Calculated properties

compound & symmetry & case & experiment & theory & remark & result \\
\hline
Pd2GaSn & P21 & - & - & r2SCAN & - & formation energy -0.49 eV per atom \\
BiPtSe & R3m & - & - & r2SCAN+D4 & - & net magnetic moment 0.00 μB per atom \\
Fe6ZnGa & Fm-3m & - & - & r2SCAN & - & largest atomic moment 2.67 μB; magnetisation 1.83 T; size of the spin polarisation at Fermi level 58 %; lead of parallel spins over the best other order 144 meV per magnetic atom \\
BeH2 (beryllium hydride) & P3221 & - & BeH2 (phase not stated): formation enthalpy -4.6 kcal/mol (298.15 K) & HSE06 & - & formation energy -0.06 eV per atom \\
Cs2OsO4Cl2 & R3m & - & - & HSE06, on r2SCAN+rVV10's cells & - & HSE06 gap's slope with pressure 125.9 meV per GPa \\
Hf3Se2S4 & P3m1 & - & - & r2SCAN+rVV10 & - & volume 23.3 Å³ per atom \\
LuNiAl2 & Cmcm & - & - & PBE & - & net magnetic moment 0.00 μB per atom \\
AgScSe2 & R3m & - & AgScSe2 (orthorhombic, AgErSe2 type, P212121): density 5.33 g/cm³ (X-ray density) & r2SCAN+D4 & - & density 5.49 g/cm³; energy above competing phases 19 meV/atom \\
AgNi2Cl7 & P2/c & - & - & r2SCAN & - & volume 25.9 Å³ per atom \\
1T-ZrS2 & P-3m1 & start: r²SCAN & - & G0W0 from r2SCAN & - & least direct gap by G0W0 from r2SCAN 2.62 eV; excess of the least direct gap over the band gap by G0W0 from r2SCAN 0.67 eV \\
LiOH·H2O & C2/m & - & formation enthalpy -790.5 kJ/mol for LiOH(H2O) (298 K) & r2SCAN & - & formation energy -1.36 eV per atom \\
Pr2PdSb4 & P-4m2 & - & - & PBEsol & - & formation energy -0.85 eV per atom \\
LiCrF4 & P3 & - & - & r2SCAN & the magnetic order is undecided & largest atomic moment 2.37 μB; magnetisation 0.19 T; lead of parallel spins over the best other order -13 meV per magnetic atom \\
NiCoMn2Te4 & P1 & - & - & r2SCAN & the magnetic order is undecided & net magnetic moment 0.62 μB per atom \\
CsLiCd3S4 & R3m & - & - & HSE06 & - & net magnetic moment 0.00 μB per atom \\
MnTcI2Cl4 & C2 & - & - & r2SCAN+U & - & net magnetic moment 0.00 μB per atom \\
Rb2TiI2Br4 & I4/mmm & - & - & r2SCAN+rVV10 & - & formation energy -1.55 eV per atom \\
AuVF7 & P1 & - & - & r2SCAN+U & - & volume 15.0 Å³ per atom \\
PbSe (lead selenide) & P4/m & - & PbSe (halite, Fm-3m): band gap 0.26 eV (298 K) & r2SCAN+rVV10 & - & computed band gap 0.32 eV \\
CsGaO2 & Immm & - & - & r2SCAN & - & volume 21.5 Å³ per atom \\
KSi2O2F5 & C2 & - & - & PBE & - & volume 17.1 Å³ per atom \\
LaScOSe2 & P21/m & - & - & r2SCAN & - & electronic permittivity by r2SCAN 6.49 \\
RbSbCl6 (rubidium hexachloroantimonate(V)) & F-43m & - & - & PBE & - & density 2.42 g/cm³; energy above competing phases -64 meV/atom; cohesive energy 2.61 eV/atom \\
TiOsSi & Pnma & nonmagnetic calculation & - & r2SCAN & - & density 10.13 g/cm³; cohesive energy 6.63 eV/atom; states at Fermi level 0.086 per eV per atom \\
DyRh3B2 & P6/mmm & - & - & PBE & - & density 10.30 g/cm³; energy above competing phases -5 meV/atom; states at Fermi level 0.37 per eV per atom \\
Ni3Ta2S8 & C2/m & - & - & PBE & - & density 4.76 g/cm³; energy above competing phases 19 meV/atom; cohesive energy 4.97 eV/atom \\
cubic Ag2O & Pn-3m & - & - & r2SCAN & - & net magnetic moment 0.00 μB per atom \\
EuMg(CO3)2 & R32 & - & - & r2SCAN & - & density 4.27 g/cm³; energy above competing phases 35 meV/atom; cohesive energy 5.88 eV/atom \\
alpha-ferric oxide & R-3c & - & smallest direct gap 2.58 eV (corundum, photoelectrochemical spectral response) & r2SCAN+U & - & computed least direct gap 2.46 eV \\
AgMo3Te3 & P63/m & - & - & r2SCAN & - & volume 26.2 Å³ per atom \\
Tl2PtS2 & Pbam & - & - & r2SCAN+rVV10 & - & computed gap's slope with the logarithm of the volume 0.07 eV; gap's slope with pressure -1.4 meV per GPa; computed least direct gap's slope with the logarithm of the volume -3.48 eV \\
PbMnI4 & R-3m & - & - & r2SCAN+rVV10 & - & largest atomic moment 4.60 μB; magnetisation 0.26 T; lead of parallel spins over the best other order 0.0 meV per magnetic atom \\